We ran SevenNet-l3i5+D3(BJ) (machine-learned potential) on the ordered Cd₀.₆Hg₀.₄S₀.₂Te₀.₈(010) surface in P1 (6.7 Å film) and found that its specific surface energy is 0.3 J m⁻².
We ran LAK on the MgCd₂Se₃(10-10) surface in P-3m1 (13.7 Å film) (remark: doubtful: it includes the strain energy of another functional's geometry) and found that its specific surface energy is 0.5 J m⁻².
We ran r2SCAN+D3(BJ) on the FrKCl₂(11-20) surface in R-3m (11.7 Å film) and found that its specific surface energy is 0.3 J m⁻².
We ran PET-OMAD-S (machine-learned potential) on the lead selenide(11-20) surface in P6₃/mmc (8.4 Å film) and found that its specific surface energy is 0.4 J m⁻².
We ran r²SCAN on the tungsten dioxide(110) surface in Fm-3m (5.2 Å film) and found that its specific surface energy is 1.6 J m⁻².
We ran TM on the WPd₃(100) surface in I4/mmm (3.8 Å film) (remark: doubtful: it includes the strain energy of another functional's geometry) and found that its specific surface energy is 2.5 J m⁻².
We ran BLYP on the Mg₄Rh₅Ge(110) surface in P4/mmm (6.5 Å film) (remark: doubtful: it includes the strain energy of another functional's geometry) and found that its specific surface energy is 1.1 J m⁻².
When the rubidium hexaiodopalladate(111) surface in Fm-3m (6.4 Å film) is calculated with LAK (remark: doubtful: it includes the strain energy of another functional's geometry), the specific surface energy is 0.1 J m⁻².
When the Mg₃Rh₂Zn₄(100) surface in C2/m (4.2 Å film) is calculated with r2SCAN+SOC (remark: doubtful: it includes the strain energy of another functional's geometry), the specific surface energy is 1.5 J m⁻².
When the RuPtNi₂Al₂(110) surface in P4mm (9.9 Å film) is calculated with PET-OMat-S (machine-learned potential), the specific surface energy is 1.8 J m⁻².
When the CaGa₂SiN₄(100) surface in I-42m (12.3 Å film) is calculated with PET-OMat-S (machine-learned potential), the specific surface energy is 2.1 J m⁻².
When the HgSbTeI(010) surface in Cm (6.4 Å film) is calculated with GGA-PBEsol, the specific surface energy is 0.4 J m⁻².
We ran GGA-PBEsol on the Cs₂PbF₂Cl₂(100) surface in I4/mmm (4.9 Å film) and found that its specific surface energy is 0.1 J m⁻².
When the SrAuP(11-20) surface in P-6m2 (4.3 Å film) is calculated with MS1 (remark: doubtful: it includes the strain energy of another functional's geometry), the specific surface energy is 0.8 J m⁻².
When the CaPtAl₄(110) surface in Cmcm (12.1 Å film) is calculated with GGA-PBEsol, the specific surface energy is 1.4 J m⁻².
When the Ge₃O₄(010) surface in Pbam (20.9 Å film) is calculated with r²SCAN, the specific surface energy is 0.4 J m⁻².
We ran PET-OMat-S (machine-learned potential) on the UCu₂As₂(11-20) surface in P-3m1 (6.0 Å film) and found that its specific surface energy is 1.0 J m⁻².
When the V₁₁Ir(001) surface in Immm (6.2 Å film) is calculated with HSE06 (remark: doubtful: it includes the strain energy of another functional's geometry), the specific surface energy is 3.1 J m⁻².
When the ordered Sr₀.₈Ca₀.₂Te(110) surface in I4/mmm (13.1 Å film) is calculated with r²SCAN, the specific surface energy is 0.3 J m⁻².
When the (10-10) surface of V6Au in R-3 (12.9 Å film) is calculated with HSE06 (remark: doubtful: it includes the strain energy of another functional's geometry), the specific surface energy is 2.5 J m⁻².
We ran HSE06 on the Mg₃S₂Se(010) surface in Cc (12.2 Å film) and found that its specific surface energy is 0.5 J m⁻².
When the RaSb₂O₆(11-20) surface in P-31m (8.0 Å film) is calculated with rMS-RPBEl (remark: doubtful: it includes the strain energy of another functional's geometry), the specific surface energy is 0.9 J m⁻².
We ran r²SCAN on the HfPdCu(110) surface in P4/mmm (9.5 Å film) and found that its specific surface energy is 1.7 J m⁻².
When the In₂S₂Se(001) surface in C2/c (8.9 Å film) is calculated with TM (remark: doubtful: it includes the strain energy of another functional's geometry), the specific surface energy is 0.1 J m⁻².